DFT results

* amorphous Si₄₀C₄₄H₆₀ (SiC:H, [H] = 42 at.%), reaction Si-H + HBr → Si-Br + H2 of one molecule with one Si-H bond, at one 1.49 Å bond picked as typical, with the attacked Si bonded to 2 H and 2 C, and the leaving H to 1 Si, at the transition state: r²SCAN+rVV10 (remark: the glass is a bond-switching model) Bader charge on the attacked Si atom 2.61 e, partial charge (Bader) on the leaving H -0.10 e, Bader charge on the Br atom of the molecule -0.62 e, Bader charge on the transferred H atom 0.02 e
* hydroxylated m-ZrO₂(1̄11) with 4.5 bridging OH/nm², those unreacted O-H bonds that were held in place (3 per cell) around the step O-H* + O-HfCl3* → (O)2HfCl2* + HCl (earlier: HfCl4 binds at O-H and loses Cl as HCl), simulation cell of 1.3 nm²: finite-field PBEsol (remark: not checked against measurements; the product may have lower forms; each bond is taken as a local mode) summed IR stretch intensity (after the step, E ⊥ surface) 35 km/mol
* rutile TiO2 (P42/mnm), Mg on Ti's site next to Mg on Ti's site, charge -1, spin 1/2, about C1 symmetry, nucleus: Mg with 6 O at 1.90 to 2.07 Å, part of the defect, 2.07 Å from the atom with the most spin: PBEsol on HSE06 geometries (remark: this charge is never the stable one; the sign means little, as η is near 1) e²qQ/h for ²⁵Mg 3.72 MHz
* the reaction Ir(acac)3* → Ir(acac)2* + acac* on Ir(111) precovered with 3.1 C2H5 per nm², 1.61 nm² cell, acac: acetylacetonate: optB88-vdW//rev-vdW-DF2 (remark: the same calculation in rev-vdW-DF2 missed its lab check on clean surfaces' barriers; DFT didn't follow the whole path) activation energy from the adsorbed reactant 1.55 eV
* a-InGaZnO (In:Ga:Zn = 1:1:4), O atom (bonded to 2 Ga and 1 Zn; 3.97 Å from the defect) at an O vacancy (charge 0; the missing O was bonded to 3 Zn; nearest metals Zn at 1.6 Å, Zn at 1.7 Å, Zn at 2.1 Å, Zn at 3.0 Å and Zn at 3.0 Å): r2SCAN (remark: such values missed their lab check; a learned potential made the glass) NQCC C_Q for ¹⁷O 4.32 MHz, EFG asymmetry parameter η 0.39
* reaction Mo(CH3NCH2)(N(CH3)2)3* → Mo(N(CH3)2)3* + CH3NCH2* on Si-terminated Mo5Si3(110): harmonic transition-state theory on optB88-vdW//rev-vdW-DF2 (remark: the same calculation in rev-vdW-DF2 missed its lab check on barriers; further bonds break past the saddle) log10 of the forward rate constant in s⁻¹ at 200 °C 0.1, log10 of the forward rate constant in s⁻¹ at 300 °C 2.3, log10 of the forward rate constant in s⁻¹ at 400 °C 3.9, log10 of the backward rate constant in site⁻¹ s⁻¹ at 300 °C and unit coverages -10.2
* uncovered (0001) face of ruthenium, band of the umbrella of CH3 bonded to Pt (the lower in wavenumber of 2 such; 2 modes per cell) at the reacting site after the step Pt(MeCp)Me3 → C9H15Pt* + H* (Pt(MeCp)Me3 dissociates at a C-H bond of the ring's methyl), simulation cell of 1.0 nm²: r²SCAN+rVV10 (remark: not checked against measurements; the product may have lower forms) per-cell infrared absorption intensity for light polarized normal to the surface 0.0 km/mol
* amorphous ternary oxide containing gallium and zinc in a mole ratio of 2 to 1, Ga atom (bonded to 4 O; 2.96 Å from the defect) at an O vacancy holding one H (charge -1; as H on metal; the missing O was bonded to 2 Ga and 1 Zn; nearest metals Zn at 1.8 Å, Ga at 1.8 Å, Ga at 2.4 Å, Ga at 3.0 Å and Ga at 3.2 Å): r2SCAN (remark: not checked against measurements; a learned potential made the glass; it may ionize in a larger cell; metals trap two of the electrons; without the cell's charged background, about 0.2 eV higher per unit of positive charge; with the core hole its sign may differ) initial-state contribution to the Ga 1s binding energy shift from the average over Ga atoms in the defect-free film -0.11 eV, initial-state Ga 1s core-level binding energy shift relative to the same atom in the defect-free structure -0.25 eV
* bare NiAl (110) substrate, C atom (in a molecule with no bond to the surface; bonded to 3 H and N; C-N 1.44 Å; one of 8 alike) of intact adsorbed Ta(NMe2)5, 1.08 nm⁻² coverage: PBEsol ΔSCF on r²SCAN+rVV10 geometries (remark: its lab check passed, but had no case like this) C 1s core-level binding energy relative to EF (calibrated against one experimental peak) 284.74 eV
* Si(100)-(2×1), with one H on each dimer atom, C atom (in C5H12CuNO; bonded to 2 H, N and C) of the adsorbed product of the step Si-H* + Cu(dmap)2 → Si-Cu(dmap)* + Hdmap (dmap = 1-dimethylamino-2-propoxo), coverage 0.85 per nm²: r²SCAN ΔSCF on r²SCAN+rVV10 geometries (remark: not checked against measurements; the product may have lower forms) C 1s BE shift from C with 4 bonded H neighbors in CH₄ vapor -0.49 eV, C 1s initial-state shift vs. C bound to 4 H in CH₄(g) 1.94 eV, C 1s BE shift due to final-state effects, referenced to C with 4 bonded H neighbors in CH₄ vapor -2.43 eV
* In_Hf defect near the interface between amorphous HfO₂ and the amorphous In₃GaZn₂O₈ beneath it, a-In₃GaZn₂O₈ side, 0.0 Å from interface 1, site with 6 O nearest neighbors: HSE06 (remark: one site in one model; involves a charge at which the stack's own anions bond to each other; this method missed its lab check) U_eff (q = 0) -0.85 eV
* clean Ag(111) single-crystal surface, ordered monolayer of the alcohol C8H18O (R-OH → RO* + ½ H2, R = octyl): r²SCAN+rVV10 on rev-vdW-DF2 geometries (remark: not checked against measurements; a small difference, which magnifies errors) grafting energy per additional molecule between grafting densities of 3.97 and 4.63 nm⁻² (negative = favourable) -0.8 eV, grafting energy per additional molecule between grafting densities of 4.63 and 5.56 nm⁻² (negative = favourable) -0.4 eV
* layered hexagonal ZnO doped with 8.33 cat% Ca, held flat, film constrained in plane to the (0001) net of the wurtzite phase, equibiaxial strain +2%, alloy modeled by one Zn₄₄Ca₄O₄₈ SQS: HSE06 on r²SCAN+rVV10 geometries (remark: not checked against measurements) ΔE vs. wurtzite film 165.4 meV per formula unit
* H/Ge(111) (1 ML, on-top sites), ordered monolayer of the alkyne C10H18 (Ge-H* + R-C≡CH → Ge-CH=CHR*, R = octyl), 3.61 molecules/nm², 1 per cell: rev-vdW-DF2 number of gauche dihedrals in the tail chains 0 per cell, average number of bonds between adsorbate and surface, Nb 1 per molecule, C(molecule)–Ge(surface) bond length 1.96 Å
* amorphous ternary oxide containing indium and zinc in a mole ratio of 1 to 2, O atom (bonded to 1 In and 3 Zn; 3.18 Å from the defect) (the higher in coupling of 2 such) at an O vacancy holding one H (charge -1; as H on metal; the missing O was bonded to 3 In and 2 Zn; nearest metals In at 1.8 Å, Zn at 2.1 Å, In at 2.3 Å, In at 2.8 Å and Zn at 2.9 Å): HSE06 on r²SCAN geometries (remark: such values missed their lab check; a learned potential made the glass; it may ionize in a larger cell; metals trap two of the electrons, and in HSE06 such forms are almost never as stable as charge +1) NQCC C_Q for ¹⁷O 2.22 MHz
* fluorinated wurtzite ZnO(10-10), with 11.9 F per nm², ligand transfer F* + PCl3 → Cl* + PFCl2, which hands Cl to a top Zn atom (originally bonded to 4 F and 1 O), 1.34 nm² cell: RPBE//r²SCAN+rVV10 (remark: r2SCAN+rVV10 missed its lab check on barriers; a higher saddle may lie on the way; the barrier may be largely the molecule's release from another site; the product has a lower form; the surface is metastable, as it has a lower form) overall barrier including desorption (largest rise from any state to a later one) 1.29 eV